Computed values

r2SCAN run on alpha-quartz SiO₂ (P3₂21), Li-for-Si substitution (remark: this charge state isn't settled) finished: minimum Li–O interatomic distance in charge state -2 = 1.82 angstrom, off-center displacement of Li (charge state -2) = 0.16 angstrom, minimum Li–O interatomic distance in charge state -3 = 1.87 angstrom, off-center displacement of Li (charge state -3) = 0.23 angstrom
optB88-vdW//rev-vdW-DF2 run on cyclo[CH₂CH₂CH₂CHCH] adsorbate on the Ni-terminated δ-Ni₂Si(100) facet (axes b < a < c) (remark: the same calculation in rev-vdW-DF2 missed its lab check) finished: adsorption energy, with more negative values meaning stronger binding = -1.56 eV, energy of formation from CH₄(g) and H₂(g) = 3.24 eV
r2SCAN-D4/SMD//B3LYP-D4 run on aqueous cleavage of the Si-O bond of Si(OH)3-OSi(OH)3 (a cluster model of SiO2) by water (helped by acetic acid), 3 extra explicit H2O, [etchant] = 1 M, associative pathway (remark: this method missed its lab check) finished: Gibbs energy of activation at 25 °C taken as the largest increase from the reactants or any preceding minimum = 72.6 kJ/mol, log10 of the per-bond transition state theory rate in s⁻¹ at 25 °C in 1 M etchant = 0.1
CCSD(T)//ωB97X-D3(BJ) run on reaction SiH₃(NCO)(g) + e⁻ → SiH₂(NCO)⁺(g) + H(g) + 2e⁻ (remark: not checked against measurements) finished: 0 K thermochemical threshold energy = 11.49 eV
r2SCAN run on a-InGaZnO₄ obtained at a quenching rate of 3 K ps⁻¹, O atom (bonded to 2 In and 1 Ga; 2.94 Å from the defect) at an O vacancy holding one H (charge +1; as H on metal; the missing O was bonded to 3 In and 1 Zn; nearest metals Zn at 2.0 Å, In at 2.0 Å, In at 2.7 Å, In at 3.1 Å and Ga at 3.3 Å) (remark: not checked against measurements; a learned potential made the glass; without the cell's charged background, about 0.2 eV higher per unit of positive charge; with the core hole its sign may differ) finished: O 1s binding energy shift in the initial-state approximation, relative to the O mean in the pristine film = 0.19 eV, initial-state chemical shift of the O 1s XPS binding energy from the same atom's defect-free value = 0.00 eV
HSE06 on r2SCAN geometries run on AlN (P6₃mc), In on Al's site at the threading edge (a-type) dislocation, Burgers vector 1/3⟨11-20⟩, line along [0001], glide plane (1-100), core structure: 4 ring, one defect per 10.0 Å of line (remark: not checked against measurements) finished: ground-state charge of the core-segregated defect with EF at the middle of the band gap = 0.00 e, most stable charge state in the bulk with the Fermi level at mid-gap = 0.00 e
HSE06 run on Zr₅Sn₃C (P6₃/mcm), structure optimized with r2SCAN finished: ballistic conductance per unit area across the (0001) plane = 0.418 ×10¹⁵ S/m², ballistic conductance per unit area across the (101̄0) plane = 0.250 ×10¹⁵ S/m², ballistic conductance per unit area across the (112̄0) plane = 0.252 ×10¹⁵ S/m², ballistic conductance per unit area across the (101̄1) plane = 0.378 ×10¹⁵ S/m²
ωB97M-V//ωB97X-D3(BJ) run on gas-phase dissociation HfCp2(NH2)2⁺ → HfCp(NH2)2⁺ + Cp (remark: not checked against measurements) finished: ΔE of dissociation at 0 K = 2.24 eV
HSE06 on r2SCAN+rVV10 geometries run on polar orthorhombic (Pca21) ZrO₂ with Cd on 6.25% of the cation sites and compensating vacancies on 3.12% of the O sites, zero pressure, single Zr₃₀Cd₂O₆₂ SQS realization, uniform (no nucleation or domain walls) switching via Pbcm with through-plane O displacement past the cations (remark: not checked against measurements) finished: switching barrier Eb = 154.3 meV per formula unit
LDA run on wurtzite-structure GaN containing 12.5 at.% strontium and 12.5 at.% hafnium relative to total cations, unstressed single-domain crystal, disorder represented by a single Ga₃₆Sr₆Hf₆N₄₈ quasirandom cell (remark: the same calculation in r2SCAN+rVV10 missed its lab check) finished: piezoelectric charge constant d33 = 6.5 pm/V, piezoelectric charge constant d31 = -3.1 pm/V, piezoelectric charge constant d15 = -4.9 pm/V, d33,f with in-plane substrate clamping, along c = 3.89 pm/V
r2SCAN+rVV10//rev-vdW-DF2 run on SiH₃SiH₂* on Ru(0001) at an acac precoverage of 1.9 nm⁻², 1.59 nm² cell, acac: acetylacetonate (remark: the same calculation in rev-vdW-DF2 missed its lab check on clean surfaces; an adsorbate has partly split; an adsorbed state may be short-lived) finished: energy of formation from SiH₄(g) and H₂(g) = -4.75 eV
B3LYP-D4/C-PCM run on oxidation of the Si–Si bond in the silicon cluster model SiH(SiH₃)₂–SiH₃ by aqueous peracetic acid, single-step oxidation in 1 M etchant, 3 extra water molecules treated explicitly (remark: this method missed its lab check) finished: free-energy increase ΔG at 25 °C between the two states identified by ωB97M-V as setting the barrier = 103.3 kJ/mol
ωB97M-V//ωB97X-D3(BJ) run on the gas-phase dissociative electron attachment e⁻ + SbMe2(SMe) → SbMe2⁻ + SMe (remark: not checked against measurements) finished: 0 K thermochemical threshold energy = 1.67 eV
transition-state theory on r2SCAN+rVV10 run on bare TiN(100), reaction Ru(chd)(CO)3 → C9H7O3Ru* + H* (by C-H scission, on the surface's metal atoms; Ru(chd)(CO)3 = tricarbonyl(1,3-cyclohexadiene)ruthenium) at a full inhibitor layer of butanethiol (bound by BuSH → C4H9S* + ½ H2; 5.6 per nm²), 1.78 nm² cell, gas at 10 Pa (remark: not checked against measurements; from a constrained structure, not a true saddle; the inhibitors move aside, over an unknown barrier; the reference layer relaxed to a lower form; with estimated vibrations) finished: log10 of the reactive uptake coefficient at 250 °C = -54.1
r2SCAN with HSE06 band edges run on tetragonal BaTiO₃ (P4mm), Si-for-O substitution, Wyckoff 1b site with 2 Ti neighbours, mean distance 2.05 Å, under the most favourable growth conditions, Δμ_Si = -0.73 eV and Δμ_O = -5.08 eV relative to the elemental phases (remark: the perfect host is probably unstable at 0 K; not checked against measurements) finished: ΔEf(q = +4) with the Fermi energy at the VBM = -6.92 eV, ΔEf(q = +3) with the Fermi energy at the VBM = -3.95 eV, ΔEf(q = +2) with the Fermi energy at the VBM = -1.23 eV, ΔEf(q = -2) with the Fermi energy at the VBM = 12.10 eV
optB88-vdW//rev-vdW-DF2 run on reaction Al(hfac)(CH3)2* → Al(hfac)(CH3)* + CH3* on Rh(111), hfac: hexafluoroacetylacetonate (remark: the same calculation in rev-vdW-DF2 missed its lab check; a bond is so stretched that an adsorbate may be little more than its pieces; the barrier may be far too high, as the path may not begin at the reactant's lowest pose; the path may not begin at the reactant's pose) finished: activation barrier relative to the adsorbed reactant = 0.28 eV
harmonic transition-state theory on r2SCAN+rVV10//rev-vdW-DF2 run on cyclo[CCCH₂CHCCHCH₂CH]* + * → cyclo[CCCH₂CHCCCH₂CH]* + H* over Ir(111) (remark: the same calculation in rev-vdW-DF2 missed its lab check on barriers) finished: lg(k_fwd/s⁻¹) at 200 °C = 8.6, lg(k_fwd/s⁻¹) at 300 °C = 9.4, lg(k_fwd/s⁻¹) at 400 °C = 10.0, log10 of the site-normalized backward rate constant in s⁻¹ at unit coverages, 300 °C = 6.3
ωB97M-V//PBE0-D3(BJ) run on gas-phase reaction [LuBr3]2 → 2 LuBr3 (remark: not checked against measurements) finished: ΔH_diss(298 K) = 209.6 kJ/mol, Gibbs energy change on reaction at 298 K and 1 bar = 156 kJ/mol, Gibbs energy change on reaction at 500 K and 1 bar = 117 kJ/mol, Gibbs energy change on reaction at 700 K and 1 bar = 77 kJ/mol
DD-PBE0 + transition-state theory with r2SCAN prefactors run on H interstitial in amorphous In-Ga-Zn-O (In:Ga:Zn = 5:1:3), mean of the samples (remark: a learned potential made the glass; the activation energy is too high, to judge by measurements) finished: log10 of the defect diffusivity in cm²/s, charge +1, 100 °C = -19.9, log10 of the defect diffusivity in cm²/s, charge +1, 200 °C = -15.9, log10 of the defect diffusivity in cm²/s, charge +1, 300 °C = -13.3, log10 of the defect diffusivity in cm²/s, charge +1, 400 °C = -11.5
optB88-vdW//rev-vdW-DF2 run on cyclo[CH₂CH₂CH₂CHCH]* ⟶ cyclo[CH₂CH₂CHCHCH]* + H* on Al₃Ti(110) with Al termination (remark: not checked against measurements) finished: energy change of the surface reaction, each species adsorbed on its own = 0.24 eV
RPBE//rev-vdW-DF2 run on dissociation step SiH₂OCH(CH₃)₂(a) → CH₃CH(CH₃)O(a) + SiH₂(a) on the Si-terminated C49-TiSi₂(021) slab (bulk cell with a < c < b) (remark: not checked against measurements) finished: energy change of the surface reaction, each species adsorbed on its own = -0.12 eV
PBEsol run on B-doped wurtzite GaN with B on 4.17% of cation sites, (0001) film, -3% biaxial strain, one Ga₄₆B₂N₄₈ SQS (remark: not checked against measurements) finished: open-circuit longitudinal sound velocity along the c axis = 8.48 km s⁻¹
r2SCAN+rVV10 run on β-Si3N4(0001) with 6.0 NH2 and 6.0 NH per nm², loss peak (mostly the scissor of NH2 bonded to Si) in the infrared difference spectrum (after less before, reacting groups only, field normal to the surface, 20 cm-1 line width) of the step N-H* + MoCl5 → N-MoCl4* + HCl, 1.5 nm² cell (remark: such values missed their lab check in r2SCAN+rVV10; the product may have lower forms) finished: harmonic normal-mode frequency = 1537 cm⁻¹
r2SCAN on r2SCAN+rVV10 geometries run on hydroxylated monoclinic HfO₂(1̄11) surface (2.3 terminal OH/nm², 2.3 bridging OH/nm²), Hf atom (in Cl2Hf; bonded to 2 Cl, and to 2 O of the surface) of the adsorbed product of the step O-H* + O-HfCl3* → (O)2HfCl2* + HCl (earlier: HfCl4 binds at O-H and loses Cl as HCl), surface coverage 0.76 nm⁻² (remark: the product may have lower forms) finished: ground-state QTAIM charge of Hf = 2.41 e, QTAIM charge of Hf in the presence of the core hole, including the hole's charge = 2.50 e, adsorbate's uptake of Bader electrons in response to core ionisation (overstates the charge transfer) = 0.52
HSE06 ΔSCF on r2SCAN+rVV10 geometries run on amorphous Al2O3 with 7.2 OH per nm², C atom (bonded to 2 H and 2 C; one of 2 alike) of intact adsorbed BuNH2, coverage 0.90 per nm² (remark: not checked against measurements; one small patch, and a learned potential made the glass; the surface is metastable, as it has a lower form) finished: core-level C 1s binding-energy shift (relative to C bonded to 2 H and 2 C in gaseous BuNH2, 1.52 and 1.52 Å from its heavy neighbours) = -0.20 eV
r2SCAN run on B20 CoSi(001)/Cl/B20 CoSi(001) junction with 7.8 Cl atoms/nm², stack order bottom → top, close-packed rows ∥ (remark: this method missed its lab check; an idealized interface) finished: smallest work of separation among the possible fracture planes = 0.25 J/m^2
transition-state theory on optB88-vdW//r2SCAN+rVV10 run on bare Mo(110) surface, methoxo(methyl)bis(methylcyclopentadienyl)hafnium adsorbed, in-plane cell area 1.12 nm², pressure of the gas 10 Pa (remark: not checked against measurements; crowded by its periodic images; the adsorbed molecule has a nearly broken bond) finished: log10(θ) at adsorption-desorption equilibrium for the intact molecule, 250 °C, reactions ignored = 0.0
BEEF-vdW on rescaled rev-vdW-DF2 geometries run on Ag substituting for one Si atom at a depth of 1.5 Å in Si-terminated IrSi(011), cell edges b₀ < a₀ < c₀ (remark: the same calculation in rev-vdW-DF2 missed its lab check on pure metals; metastable, as the impurity lies lower away from the site; reference state: a whole plane shifted sideways, so it may depend on the slab's size) finished: segregation energy E_seg with respect to the same type of site at a depth of 4.5 Å (negative if this site is favoured) = -0.20 eV
ωB97M-V//ωB97X-D3(BJ) run on the gas-phase dissociation AlMe3(NCMe)⁺ → AlMe3 + MeCN⁺, NCMe: acetonitrile (remark: not checked against measurements) finished: ΔE of dissociation at 0 K = 4.91 eV
r2SCAN on r2SCAN+rVV10 geometries run on bare rutile TiO2(110), Mo atom (in ClMoO2; bonded to 2 O and Cl, and to 3 O of the surface) of the adsorbed product of the step MoO2Cl2 → MoO2Cl* + Cl*, coverage 0.87 per nm² (remark: the product may have lower forms) finished: ground-state QTAIM charge of Mo = 2.67 e
rev-vdW-DF2//r2SCAN+rVV10 run on H adsorbed on clean Si(111)-2×2 (adatom and rest-atom structure), 5.2 atoms/nm², removal of one surface atom as SiH2(g), simulation cell with a 1.53 nm² cross-section parallel to the surface (remark: not checked against measurements; a rebuilt layer, which a real surface needn't reach; an upper bound) finished: energy required for removal at the least strongly held site found, any ligands being taken from the surface = 4.92 eV
DLPNO-CCSD(T)/CBS//B3LYP-D4 plus ωB97M-V/SMD solvation run on the aqueous cleavage of the Si-N bond of SiH(NH2)2-NHSiH3 (a cluster model of hydrogen-rich nitride or polysilazane) by F⁻, 3 further explicit waters, etchant at 1 mol/L, associative path (remark: this method missed its lab check; ωB97M-V's Si-N barriers are far below those from measured etch rates) finished: Gibbs energy of activation at 25 °C taken as the largest increase from the reactants or any preceding minimum = 74.5 kJ/mol, log10 of the per-bond transition state theory rate in s⁻¹ at 25 °C in 1 M etchant = -0.3